Simulation summary

crystal	functional	remark	Hirshfeld charge on the Mo in the product [e]
gas-phase reaction of MoBr4 with HI giving the oxidative-addition product MoHBr4I	ωB97X-D3(BJ)	a species has a lower, rearranged form	0.48